[PBEsol on HSE06 geometries] polar orthorhombic hafnium dioxide (space group Pca2_1, No. 29), Sc_Hf-Ta_Hf, charge -1, spin 1/2, about C1 symmetry, nucleus: O with 1 Ta at 2.04 Å and 2 Hf at 2.11 to 2.14 Å, 2.04 Å from the atom with the most spin (remark: the electron may be partly the host's own): isotropic part of the ¹⁷O hyperfine tensor = 4.20 MHz, anisotropic part b of the ¹⁷O hyperfine interaction (A∥ = a_iso + 2b) = -3.72 MHz, quadrupolar coupling constant χ of oxygen-17 = 2.31 MHz, Voronoi spin population of the atom = 0.044 electrons